Calculated properties

We ran rev-vdW-DF2//r2SCAN+rVV10 on the reaction SiHCl3(g) → SiHCl2* + Cl* (dissociative adsorption) at two neighbouring rebonded atoms at a step's foot (bare Ge and bare Ge) on stepped Si(001)-(2×1) with rebonded SB steps, H-terminated except at the reaction site (surface cell area 4.73 nm²) (remark: r2SCAN+rVV10 missed its lab check on barriers) and found that its activation barrier relative to the adsorbed state is 0.10 eV, its saddle-point energy relative to the separated reactants is -0.32 eV, its activation energy of the reverse reaction is 1.44 eV and its overall kinetic barrier (largest cumulative energy climb between any state and a later one) is 0.10 eV. When a single Rh adatom at an A-type step on Rh(111) with In in every other edge site is calculated with transition-state theory on r2SCAN+rVV10 with PBEsol's prefactor (remark: this method missed its lab check on barriers; the program warned about an electronic state; the slab's magnetism may be an artefact; the added element's arrangement is assumed; the prefactor is assumed, and may be tenfold off), the step-down rate per path via exchange with a step-edge atom at 25 °C is 6.9e+09 s⁻¹, the step-down rate per path via exchange with a step-edge atom at 100 °C is 2.2e+10 s⁻¹ and the step-down rate per path via exchange with a step-edge atom at 250 °C is 8.2e+10 s⁻¹. We ran r2SCAN+rVV10 on a bilayer of H-MoSTe (S-Mo-Te from the bottom) on MoSe2 midway between AbA BaB and AbA CbC stacking (bottom-up stacking notation, uppercase anions, strained into a commensurate 1×1 cell) (remark: not checked against measurements) and found that its stacking energy relative to AbA BaB is 18.24 meV per unit cell, its van der Waals gap (distance between facing atomic planes) is 3.249 Å and its electrostatic potential of the top vacuum region relative to the bottom one is 1435.9 mV. We ran rev-vdW-DF2//r2SCAN+rVV10 on the reaction C4H12NSi* + H2O → C4H13NSi + OH* at a full inhibitor layer of bis(dimethylamino)dimethylsilane (bound by SiMe2(NMe2)2 → SiC4H12N* + C2H6N*; 1.3 per nm²) on clean (110) facet of W (1.48 nm² surface unit cell) (remark: r2SCAN+rVV10 missed its lab check on layers' densities and losses) and found that its reaction energy including product desorption, relative to the separated reactants is 1.13 eV and its ΔE, separated reactants → separated products, annealed surface is 0.99 eV. When the gas-phase dissociative ionization e⁻ + HfCl4(NCMe) → HfCl3(NCMe)⁺ + Cl + 2 e⁻ (NCMe: acetonitrile) is calculated with B2GP-PLYP-D3(BJ)//ωB97X-D3(BJ) (remark: not checked against measurements), the thermodynamic energy threshold E_thr at 0 K is 10.58 eV. When HfO2 (monoclinic, P21/c) (epitaxial constraint: polar phase (111), biaxial strain +3%, orientation chosen by lowest energy for this phase) is calculated with r2SCAN+rVV10 (remark: not checked against measurements), the min(apc, bpc, cpc) is 4.956 Å, the intermediate pseudo-cubic cell parameter is 5.123 Å and the largest pseudocubic lattice parameter is 5.321 Å. When the gas-phase reaction Se(NEtMe)2 + NH3 → Se(NH2)(NEtMe) + HNEtMe is calculated with ωB97M(2)//PBE0-D3(BJ) (remark: not checked against measurements), the ΔrH(298 K) is 15.9 kJ/mol. When AlMe2Cl on clean AlN(10-10) (undissociated, 1.08 molecules/nm²) is calculated with RPA+rSE@PBEsol//r2SCAN+rVV10 (remark: not checked against measurements; counts from the monomer, though the vapour can be largely dimers; at best metastable, as a reacted form is lower in r2SCAN+rVV10), the binding energy to the surface (negative if bound) is -3.22 eV.